## ordered K1.5Na0.5Mo0.5W0.5O4 [#156]
DFT-HSE06 results
remark: without LO-TO splitting
highest-frequency Γ mode without LO–TO splitting: 978 cm^-1